First-principles data

We ran r²SCAN+U on MoCr2Sr3O9 [P-3m1] and found that its field gradient Vzz (Cr) is -0.008 ×10²¹ V/m², its field gradient's asymmetry (Cr) is 0.00, its quadrupole coupling size (Cr) is 0.029 MHz, its highest NQR line (Cr) is 0.015 MHz, its field gradient Vzz (Mo) is 0.014 ×10²¹ V/m² and its field gradient's asymmetry (Mo) is 0.00.

We ran r²SCAN+rVV10 on GdFrSe2 [R-3m] and found that its field gradient Vzz (Fr) is -37.6 ×10²¹ V/m², its field gradient's asymmetry (Fr) is 0.00, its field gradient Vzz (Gd) is 3.83 ×10²¹ V/m², its field gradient's asymmetry (Gd) is 0.01, its quadrupole coupling size (Gd) is 117 MHz and its highest NQR line (Gd) is 58.7 MHz.

We ran r2SCAN meta-GGA on Al4IrSr [Cmcm] and found that its field gradient Vzz (Sr) is 4.73 ×10²¹ V/m², its field gradient's asymmetry (Sr) is 0.06, its quadrupole coupling size (Sr) is 34.9 MHz and its highest NQR line (Sr) is 5.81 MHz.

When MgPd7Cu4 [P-1] is calculated with r2SCAN meta-GGA, the field gradient Vzz (Mg) is 0.42 ×10²¹ V/m², the field gradient's asymmetry (Mg) is 0.43, the quadrupole coupling size (Mg) is 2.03 MHz and the highest NQR line (Mg) is 0.590 MHz.

We ran r2SCAN meta-GGA on AgGa2O6P [C2/c] and found that its field gradient Vzz (P) is 0.21 ×10²¹ V/m² and its field gradient's asymmetry (P) is 0.31.

When ordered ScMg2.5Zn0.5 [Amm2] is calculated with r2SCAN meta-GGA, the field gradient Vzz (Zn) is 2.22 ×10²¹ V/m², the field gradient's asymmetry (Zn) is 0.51, the quadrupole coupling size (Zn) is 6.55 MHz and the highest NQR line (Zn) is 1.88 MHz.

We ran r²SCAN+rVV10 on Cs4SnBr6 [R-3c] and found that its field gradient Vzz (Sn) is -0.46 ×10²¹ V/m², its field gradient's asymmetry (Sn) is 0.00, its field gradient Vzz (Br) is 11.8 ×10²¹ V/m², its field gradient's asymmetry (Br) is 0.19, its quadrupole coupling size (Br) is 87.9 MHz and its highest NQR line (Br) is 44.2 MHz.

When VSI [P21/m] is calculated with r²SCAN+rVV10, the field gradient Vzz (V) is -4.32 ×10²¹ V/m², the field gradient's asymmetry (V) is 0.31, the quadrupole coupling size (V) is 5.44 MHz, the highest NQR line (V) is 1.15 MHz, the field gradient Vzz (S) is -2.67 ×10²¹ V/m² and the field gradient's asymmetry (S) is 0.11.

When Zn3Cu4Ni [C2/m] is calculated with r2SCAN meta-GGA, the field gradient Vzz (Ni) is 1.46 ×10²¹ V/m², the field gradient's asymmetry (Ni) is 0.77, the quadrupole coupling size (Ni) is 5.70 MHz and the highest NQR line (Ni) is 3.12 MHz.

When CrTe2I [C2/m] is calculated with r²SCAN+rVV10, the field gradient Vzz (Cr) is -1.21 ×10²¹ V/m², the field gradient's asymmetry (Cr) is 0.10, the quadrupole coupling size (Cr) is 4.39 MHz, the highest NQR line (Cr) is 2.20 MHz, the field gradient Vzz (I) is -15.6 ×10²¹ V/m² and the field gradient's asymmetry (I) is 0.12.

When AuY2As [Cmcm] is calculated with r2SCAN meta-GGA, the field gradient Vzz (As) is 0.85 ×10²¹ V/m², the field gradient's asymmetry (As) is 0.68, the quadrupole coupling size (As) is 6.39 MHz and the highest NQR line (As) is 3.44 MHz.

We ran r2SCAN meta-GGA on FeNiP [P4/nmm] and found that its field gradient Vzz (P) is -3.26 ×10²¹ V/m² and its field gradient's asymmetry (P) is 0.00.

When SnScNaCl6 [P-31c] is calculated with r²SCAN+rVV10, the field gradient Vzz (Na) is 0.177 ×10²¹ V/m², the field gradient's asymmetry (Na) is 0.00, the quadrupole coupling size (Na) is 0.446 MHz, the highest NQR line (Na) is 0.223 MHz, the field gradient Vzz (Sc) is 0.016 ×10²¹ V/m² and the field gradient's asymmetry (Sc) is 0.00.

When Zn7CuBa2 [P-4m2] is calculated with r2SCAN meta-GGA, the field gradient Vzz (Ba) is -4.21 ×10²¹ V/m², the field gradient's asymmetry (Ba) is 0.15, the quadrupole coupling size (Ba) is 24.0 MHz, the highest NQR line (Ba) is 12.0 MHz, the field gradient Vzz (Cu) is 3.67 ×10²¹ V/m² and the field gradient's asymmetry (Cu) is 0.00.

We ran r2SCAN meta-GGA on Sc2GeS [R-3m] and found that its field gradient Vzz (Sc) is 0.16 ×10²¹ V/m², its field gradient's asymmetry (Sc) is 0.00, its quadrupole coupling size (Sc) is 0.856 MHz, its highest NQR line (Sc) is 0.183 MHz, its field gradient Vzz (Ge) is -2.78 ×10²¹ V/m² and its field gradient's asymmetry (Ge) is 0.00.

When ZrCuGe2 [P4/nmm] is calculated with r2SCAN meta-GGA, the field gradient Vzz (Zr) is -0.12 ×10²¹ V/m², the field gradient's asymmetry (Zr) is 0.00, the quadrupole coupling size (Zr) is 0.494 MHz, the highest NQR line (Zr) is 0.148 MHz, the field gradient Vzz (Cu) is 0.98 ×10²¹ V/m² and the field gradient's asymmetry (Cu) is 0.00.

When CoHf4Si [P4/mcc] is calculated with r2SCAN meta-GGA, the field gradient Vzz (Hf) is 11.1 ×10²¹ V/m², the field gradient's asymmetry (Hf) is 0.42, the quadrupole coupling size (Hf) is 907 MHz, the highest NQR line (Hf) is 191 MHz, the field gradient Vzz (Co) is -3.04 ×10²¹ V/m² and the field gradient's asymmetry (Co) is 0.00.

We ran r2SCAN meta-GGA on SnF3 [Fm-3m] and found that its field gradient Vzz (F) is 13.8 ×10²¹ V/m² and its field gradient's asymmetry (F) is 0.00.

When SnIn2Te [I-42d] is calculated with r²SCAN+rVV10, the field gradient Vzz (In) is -20.3 ×10²¹ V/m², the field gradient's asymmetry (In) is 0.45, the quadrupole coupling size (In) is 379 MHz, the highest NQR line (In) is 62.2 MHz, the field gradient Vzz (Sn) is -0.87 ×10²¹ V/m² and the field gradient's asymmetry (Sn) is 0.00.

We ran r2SCAN meta-GGA on Ir5NiMg2B2 [P4/mbm] and found that its field gradient Vzz (Mg) is -0.44 ×10²¹ V/m², its field gradient's asymmetry (Mg) is 0.34, its quadrupole coupling size (Mg) is 2.13 MHz, its highest NQR line (Mg) is 0.626 MHz, its field gradient Vzz (Ni) is 3.61 ×10²¹ V/m² and its field gradient's asymmetry (Ni) is 0.22.

When WRb2F8 [Imm2] is calculated with r2SCAN meta-GGA, the field gradient Vzz (Rb) is -5.33 ×10²¹ V/m², the field gradient's asymmetry (Rb) is 0.80, the quadrupole coupling size (Rb) is 17.2 MHz, the highest NQR line (Rb) is 9.47 MHz, the field gradient Vzz (W) is 18.6 ×10²¹ V/m² and the field gradient's asymmetry (W) is 0.74.

We ran r2SCAN meta-GGA on AgBiS2 (silver bismuth sulphide) [R-3m] and found that its field gradient Vzz (S) is -0.33 ×10²¹ V/m², its field gradient's asymmetry (S) is 0.00, its quadrupole coupling size (S) is 0.560 MHz and its highest NQR line (S) is 0.280 MHz.

We ran r²SCAN+rVV10 on ScAgCsCl5 [C2/c] and found that its field gradient Vzz (Sc) is 1.68 ×10²¹ V/m², its field gradient's asymmetry (Sc) is 0.87, its quadrupole coupling size (Sc) is 8.92 MHz and its highest NQR line (Sc) is 1.76 MHz.

When LaBaON [Pmc21] is calculated with r2SCAN meta-GGA, the field gradient Vzz (Ba) is -4.19 ×10²¹ V/m², the field gradient's asymmetry (Ba) is 0.72, the quadrupole coupling size (Ba) is 23.9 MHz, the highest NQR line (Ba) is 12.9 MHz, the field gradient Vzz (La) is -7.97 ×10²¹ V/m² and the field gradient's asymmetry (La) is 0.99.